First-principles data

## BaSc2Bi2S in P4/mmm, No. 123, (100) surface plane, half a plane of ScBi2 termination above BaScS
r2SCAN+rVV10 results
vacuum work function: 4.04 eV

## alpha-quartz SiO2 in P3221, C on Si's site next to N on O's site
HSE results
remark: the host may rearrange around C_Si–N_O(+1)
association energy (C_Si^0 + N_O^1+ ⇌ (C_Si-N_O)^1+, positive = bound): 1.68 eV

## GaAlN2 in Pmc21, No. 26, (100) surface plane, GaN termination above AlN and, on the other side, AlN termination above GaN
r²SCAN results
average surface energy: 2.23 J m-2
energy of occupied surface states above the valence band maximum: 0.14 eV
offset of the empty surface band minimum below the bulk CBM: 0.36 eV
mean surface stress (fxx + fyy)/2 (tension positive): -0.9 N/m

## SrCaTe2 in R-3m, No. 166, (21-34) surface plane, SrCaTe2 termination above SrCaTe2, from the bulk band edges
HSE results
ionization energy: 4.89 eV

## ZnTe, substitutional As impurity at the Te site (As_Te), optimal growth conditions for forming the defect
r2SCAN+rVV10 with HSE06 band edges results
defect formation energy at the valence band maximum (q = +1): 1.45 eV
defect formation energy at the valence band maximum (q = 0): 0.93 eV
defect formation energy at the valence band maximum (q = -1): 1.00 eV

## Cu2MoSe4 in No. 111, samarium replacing copper
r2SCAN+rVV10 with HSE06 band edges results
remark: further charges may be stable
PL band width W(300 K) for electron capture by the +2 state: 0.25 eV

## Rb3NaTiO4 in P21/c, (10-1) surface, ending in Na over Rb, from the bulk band edges
HSE results
E_vac − E_CBM: -0.15 eV

## W7Mo in Im-3m, No. 229, W diffusion via vacancies, path: the easiest
r2SCAN on a learned potential's paths results
diffusion energy barrier: 2.07 eV

## PrCrB4 in Pbam, No. 55, (110) surface plane, PrB termination above B
r²SCAN results
surface energy σ: 2.38 J m-2

## HgCd3Se4 in P-43m, (110) surface, ending in Cd2Se2 over HgCdSe2, from the bulk band edges
HSE results
ionization energy: 6.08 eV

## h-BN in P63/mmc, No. 194, C–H complex (C_N–H_i)
HSE results
remark: C_N–H_i(-2) is lower with its parts further apart
association energy (C_N^1- + H_i^1- ⇌ (C_N-H_i)^2-, positive = bound): -0.74 eV

## 2H-WS2 in P63/mmc, No. 194, substitutional Si impurity at the S site (Si_S)
r2SCAN+rVV10 with HSE06 band edges results
ZPL energy for hole capture by the -2 charge state: 1.23 eV
relaxation energy for hole capture in charge state -2: 0.16 eV
average phonon energy ⟨ħω⟩ for hole trapping at a defect of charge -2: 38 meV
lower bound on the HR factor for hole capture at charge -2: 4.1
classical energy barrier for hole capture by multiphonon emission at charge -2: 1.85 eV
peak photon energy emitted if hole capture by the -2 charge state is radiative: 1.08 eV

## BiTaO4 in Pnna, No. 52, substitutional N impurity at the O site (N_O), at (0.08, 0.1, 0.91) on a 8e lattice site
r2SCAN with HSE06 band edges results
remark: further charges may be stable
(3+/1−) transition level above the valence band: 1.64 eV
(3+/1−) transition level below the conduction band: 2.81 eV

## ErIrGa in Pnma, No. 62, neutral vacancy on the Ga sublattice (V_Ga), gallium chemical potential at its upper limit
r²SCAN results
E_form: 2.51 eV

## GeS2 in I-42d, No. 122, Ge-on-S antisite defect (Ge_S)
r2SCAN with HSE06 band edges results
(2+/0) transition level above the valence band: 1.20 eV
(2+/0) transition level below the conduction band: 2.50 eV
(0/2−) transition level above the valence band: 2.49 eV
(0/2−) transition level below the conduction band: 1.21 eV

## YCo(CN)6 in P63/mmc, No. 194, (11-20) surface plane, 2 C termination above 2 N and YCoC2N2
r²SCAN results
vacuum work function: 4.26 eV